Simulation summary

| Compound | Symmetry | System | Theory | Remark | Result |
|---|---|---|---|---|---|
| epsilon-TiO | - | - | r2SCAN+U | - | shear modulus 134 GPa; Young's modulus (Y) 325 GPa |
| triclinic HgSc5Cr5F30 | #1 | - | r2SCAN+U | - | mean atomic volume 14.7 Å³ per atom |
| rhombohedral HoOF | - | - | r2SCAN+rVV10 | - | shear modulus 76 GPa; Young's modulus (Y) 198 GPa |
| tetragonal LiSi3BO8 | #81 | - | r2SCAN meta-GGA | - | theoretical smallest direct gap 6.79 eV |
| orthorhombic YFe2AlC | #63 | u: 5.0, j: 0.7, double counting: fixed, bands: pbesol, kelvin: 600 | PBEsol+DMFT at 600 K with U = 5 eV, J = 0.7 eV and a fixed double counting | - | share of the density of states projected onto magnetic ions at the poorer gap edge in dynamical mean-field theory (0 if there is no gap or a wide band sets it) 0.00 % |
| tetragonal KLiMgTe2 | #119 | - | G₀W₀@r2SCAN | - | theoretical E_g,dir − E_g (G0W0, no excitonic effects) 0.17 eV |
| trigonal ZnBe5N4 | #156 | - | HSE06 hybrid DFT | - | theoretical electronic band gap 3.78 eV |
| Co4Pt | I4/m | (101) surface | r2SCAN meta-GGA | - | workfunction 4.31 eV |
| epsilon-Fe2O3 | - | - | r2SCAN+U | - | magnetisation with non-collinear order allowed 0.12 T; energy gain of the most stable spin configuration, collinear or otherwise, over ferromagnetic alignment 236 meV per magnetic atom |
| orthorhombic Ag2SiSe3 | #44 | - | the learned potential PET-MAD, at its own relaxed structure and not DFT's | - | mean atomic volume of the MLFF-optimized structure 24.54 Å³ per atom; formation energy from a machine learning potential at its own optimized geometries -0.299 eV per atom; formation energy with respect to competing phases, with relaxations and energies from the same ML interatomic potential 56 meV per atom |
| Ca2LaTi2N5 | I4/mmm | - | r2SCAN meta-GGA | - | theoretical density 4.41 g/cc; atomisation energy per atom 5.75 eV per atom |
| monoclinic Li4Cd2InVS8 | #3 | - | r2SCAN meta-GGA | - | theoretical electronic band gap 1.38 eV |
| trigonal Al3B2 | #164 | - | r2SCAN meta-GGA | - | theoretical density 2.91 g/cc; E_hull (compound itself excluded from the hull) 28 meV per atom; atomisation energy per atom 4.64 eV per atom; density of states at the Fermi energy 0.22 per eV per atom |
| monoclinic ZrTiVO6 | #14 | - | r2SCAN+U | the magnetic order is undecided | net magnetization 0.11 μB per atom |
| orthorhombic Ba3Nb16O23 | #65 | - | r2SCAN meta-GGA | - | theoretical density 6.90 g/cc; E_hull (compound itself excluded from the hull) -6 meV per atom; atomisation energy per atom 6.78 eV per atom; density of states at the Fermi energy 0.17 per eV per atom |
| orthorhombic SrYGaTe4 | #62 | - | r2SCAN meta-GGA | - | theoretical density 4.74 g/cc; E_hull (compound itself excluded from the hull) 29 meV per atom; atomisation energy per atom 3.86 eV per atom |
| orthorhombic Ti2MnNiSi2 | #31 | (021) facet | r2SCAN+rVV10 | - | surface energy γ 2.64 J m-2 |
| trigonal Ti2TaS5 | #156 | - | r2SCAN+rVV10 | - | theoretical density 5.01 g/cc; E_hull (compound itself excluded from the hull) 8 meV per atom; atomisation energy per atom 5.70 eV per atom; density of states at the Fermi energy 0.35 per eV per atom |
| tetragonal ZnRh2SiS6 | #141 | - | r2SCAN+rVV10 | - | formation energy per atom -0.74 eV per atom |
| BiGeTe3 | R3m | (01-15) surface | r2SCAN+rVV10 | - | surface energy γ 0.31 J m-2 |
| Ag3InGeO5 | P-1 | - | r2SCAN meta-GGA | - | theoretical density 7.24 g/cc; E_hull (compound itself excluded from the hull) 38 meV per atom; atomisation energy per atom 3.96 eV per atom |
| Ca5La3Ni2Ti4N12 | Amm2 | - | r2SCAN meta-GGA | - | mean atomic volume 14.7 Å³ per atom |
| monoclinic BiNbSe4 | #13 | - | r2SCAN+rVV10 | - | mean atomic volume 23.8 Å³ per atom |
| RbKAuBi | Ama2 | - | r2SCAN+rVV10 | - | theoretical electronic band gap 1.32 eV |